Computed values

r2SCAN ΔSCF on r2SCAN+rVV10 geometries gives an O atom (bonded to C, and to Ru of the surface; one of 3 alike) of intact adsorbed Co(CO)3(NO) on Ru(0001) with a quarter monolayer of atomic oxygen adsorbed at hcp hollows in a (2×2) arrangement (surface concentration Γ = 0.99 nm⁻²) (remark: not checked against measurements) an O 1s binding energy shift relative to O bonded to C in gas-phase Co(CO)3(NO) (work function of the adsorbate-free surface added) of -3.91 eV, an O 1s BE shift, initial-state part (adsorbate-free surface WF added, reference: O bonded to C in gas-phase Co(CO)3(NO)) of -0.56 eV and an electronic relaxation part of the work-function-corrected oxygen 1s XPS shift vs. O attached to C in Co(CO)3(NO) vapour (Φ of the adsorbate-free surface added) of -3.35 eV.
rev-vdW-DF2//r2SCAN+rVV10 gives the reaction AlCH3(g) + NH2* → NH(AlH(CH3))* (insertion in a surface bond) at a surface Al atom on otherwise H-covered AlN(0001) (H on three top atoms in four, a neighbouring Al bears H, 1.00 nm² cell) (remark: not checked against measurements; a lower path may exist; the path was followed in a higher electronic state; the surface has already gained unpaired spins; the surface rearranged as it relaxed) a forward reaction barrier from the adsorbed state of 0.59 eV.
B3LYP-D4/C-PCM with no outer waters gives the aqueous [Ce(C3H2O4)3(H2O)2]³⁻ ion (distorted square antiprismatic, doublet, ligand bound by 6 carboxyl O; ligand, in any protonation state: malonate) a harmonic wavenumber of the highest-frequency mode of 3838 1/cm.
RPBE predicts that Al diffusion along the coincident-site Mo(110)/TaN(0001) heterointerface (Ta-terminated, WC-type TaN) (coincidence-site match of 15:14 surface cells, θ = 0.4°, TaN strain 1.4%, -0.7%) (remark: the same calculation in r2SCAN missed its lab check; an idealized interface) has a segregation energy relative to the most stable site in bulk Mo (negative = favourable) of -0.15 eV.